Calculated properties

- interstitial C atom beneath the Mo(111) surface, areal carbon concentration 1.9 nm⁻², lowest-energy configuration with the atom 2.15–4.3 Å below the surface: BEEF-vdW on rescaled rev-vdW-DF2 geometries (remark: the same calculation in rev-vdW-DF2 missed its lab check on pure metals) E_abs(C) relative to gas-phase CH4 minus 2 H2 (negative = energetically favorable) 2.22 eV, energy with respect to surface-adsorbed C 0.95 eV